Computed values

1. AlCuS4Ti in Imma, no. 74: r²SCAN B/G 2.22, longitudinal elastic wave velocity (v_l) 6.59 km s⁻¹, transverse sound velocity 3.50 km s⁻¹, Debye-averaged speed of sound 3.91 km s⁻¹, θ_Debye 447 K, lower limit of lattice thermal conductivity 1.1 W m-1 K-1
2. Al2Sc2Zr in Cmcm, no. 63: r²SCAN (remark: metallic, and in good metals electrons carry most of the heat) B/G 1.64, longitudinal elastic wave velocity (v_l) 6.32 km s⁻¹, transverse sound velocity 3.66 km s⁻¹, Debye-averaged speed of sound 4.07 km s⁻¹, θ_Debye 444 K, lower limit of lattice thermal conductivity 1.0 W m-1 K-1
3. ordered Sr0.75Ca0.25 in P4/mmm, no. 123: r²SCAN (remark: metallic, and in good metals electrons carry most of the heat) B/G 2.21, longitudinal elastic wave velocity (v_l) 2.93 km s⁻¹, transverse sound velocity 1.56 km s⁻¹, Debye-averaged speed of sound 1.74 km s⁻¹, θ_Debye 138 K, lower limit of lattice thermal conductivity 0.24 W m-1 K-1
4. GePd2SiSr in P4/nmm, no. 129: r²SCAN (remark: metallic, and in good metals electrons carry most of the heat) B/G 2.78, longitudinal elastic wave velocity (v_l) 4.62 km s⁻¹, transverse sound velocity 2.28 km s⁻¹, Debye-averaged speed of sound 2.56 km s⁻¹, θ_Debye 285 K, lower limit of lattice thermal conductivity 0.71 W m-1 K-1
5. B3MnV in Cmcm, no. 63: r²SCAN (remark: metallic, and in good metals electrons carry most of the heat) B/G 1.14, longitudinal elastic wave velocity (v_l) 10.0 km s⁻¹, transverse sound velocity 6.36 km s⁻¹, Debye-averaged speed of sound 6.99 km s⁻¹, θ_Debye 1040 K, lower limit of lattice thermal conductivity 3.2 W m-1 K-1
6. Gd5La3O12 in I212121, no. 24: r²SCAN B/G 2.58, longitudinal elastic wave velocity (v_l) 5.40 km s⁻¹, transverse sound velocity 2.73 km s⁻¹, Debye-averaged speed of sound 3.06 km s⁻¹, θ_Debye 356 K, lower limit of lattice thermal conductivity 0.93 W m-1 K-1
7. BaCuMgSe3 in Cmcm, no. 63: r²SCAN (remark: metallic, and in good metals electrons carry most of the heat) B/G 2.46, longitudinal elastic wave velocity (v_l) 3.67 km s⁻¹, transverse sound velocity 1.89 km s⁻¹, Debye-averaged speed of sound 2.11 km s⁻¹, θ_Debye 217 K, lower limit of lattice thermal conductivity 0.49 W m-1 K-1
8. Fe5O24P6Sn in R3, no. 146: r2SCAN+U B/G 3.17, longitudinal elastic wave velocity (v_l) 7.56 km s⁻¹, transverse sound velocity 3.56 km s⁻¹, Debye-averaged speed of sound 4.01 km s⁻¹, θ_Debye 519 K, lower limit of lattice thermal conductivity 1.5 W m-1 K-1